Simulation summary

ordered Ga0.25Al0.75Sb (I-42m, tetragonal), Sn_Sb center, sublattice concentration 1/20 | PET-OMAD-S (machine-learned potential) | substitution energy E_sub 0.91 eV
1T-PtSe2 (P-3m1, trigonal), Pb_Pt center, sublattice concentration 1/9 | rev-vdW-DF2 (remark: doubtful: it relaxed to a cell whose proportions differ from the given one's by over 8%) | substitution energy E_sub 1.24 eV
ordered InSe0.75S0.25 (R3m, rhombohedral), Pb_In center (site 1 of 4), sublattice concentration 1/16 | r²SCAN+rVV10 (remark: doubtful: it includes the strain energy of another functional's geometry) | substitution energy E_sub 1.49 eV
Y2Ge (P31m, trigonal), Al_Ge center (site 2 of 2), sublattice concentration 1/9 | MACE-MPA-0 (machine-learned potential) | substitution energy E_sub 1.20 eV
In2Ga2S3Te3, P_S center (site 1 of 3) in a sheet, sublattice concentration 1/6 | r²SCAN+SOC (remark: doubtful: it includes the strain energy of another functional's geometry) | substitution energy E_sub 1.64 eV
Pd2P (Fm-3m, cubic), Zn_Pd center, sublattice concentration 1/16 | PBEsol (remark: doubtful) | substitution energy E_sub 0.55 eV
ScZrN2 (R-3m, rhombohedral), C_N center, sublattice concentration 1/14 | PBEsol | substitution energy E_sub 2.31 eV
α′-Ag3In, As_In center, sublattice concentration 1/8 | HSE06 | substitution energy E_sub 0.60 eV
Sn5Ge7 (P3, trigonal), As_Ge center (next to 1 Ge and 3 Sn), sublattice concentration 1/21 | PBEsol (remark: doubtful) | substitution energy E_sub 0.07 eV
K4Au7Ge2 (R-3m, rhombohedral), Si_Ge center, sublattice concentration 1/4 | r2SCAN | substitution energy E_sub -0.19 eV
Nb3Se4 (P63/m, hexagonal), P_Se center (6-fold site), sublattice concentration 1/24 | PBEsol | substitution energy E_sub -0.17 eV
Y2RhNi3Ga4 (C222, orthorhombic), Pb_Ga center (site 1 of 3), sublattice concentration 1/12 | r2SCAN | substitution energy E_sub 1.25 eV
AuSiAs (P1, triclinic), Sn_Si center (site 2 of 2), sublattice concentration 1/12 | PBEsol | substitution energy E_sub 0.38 eV
ordered Sn0.125Ge0.625Si0.25 (I-4, tetragonal), Sb_Sn center, sublattice concentration 1/5 | optB86b-vdW (remark: doubtful: it includes the strain energy of another functional's geometry) | substitution energy E_sub 0.58 eV
fcc Fe (Fm-3m, cubic), Zn_Fe center, sublattice concentration 1/27 | r²SCAN+rVV10 | substitution energy E_sub -0.19 eV
Y3Zn2Ga4 (C2/m, monoclinic), Zr_Y center (site 2 of 2), sublattice concentration 1/9 | HSE06 | substitution energy E_sub 0.53 eV